| crystal | symmetry | case | method | remark | result |
|---|---|---|---|---|---|
| ordered inverse spinel Zn2SnO4 | P4122 | point defect Au_Zn, on the 4c site with 4 O neighbours at a mean 1.99 Å | r2SCAN with HSE06 band edges | spin-orbit coupling matters here, and is left out; less sure for a partly filled d or f shell; the host's gap may be too narrow; this method missed its lab check | trap level Et − Ev (2+/+) 0.74 eV; trap depth Ec − Et (2+/+) 2.53 eV; trap level Et − Ev (+/0) 1.15 eV; trap depth Ec − Et (+/0) 2.12 eV; trap level Et − Ev (0/-) 2.15 eV; trap depth Ec − Et (0/-) 1.12 eV |
| diamond cubic Si | Fd-3m | Cr_i–Al_Si, charge +1, spin 2, about Cs symmetry, nucleus: Al with 4 Si at 2.36 to 2.55 Å and 1 Cr at 2.48 Å, part of the defect, 2.48 Å from the atom with the most spin | HSE06 | the isotropic part lacks core polarization | ²⁷Al principal hyperfine constant Aii (smallest in magnitude) -7.83 MHz; intermediate-magnitude principal value of the ²⁷Al hyperfine tensor -8.66 MHz; principal ²⁷Al hyperfine coupling of largest magnitude -16.9 MHz |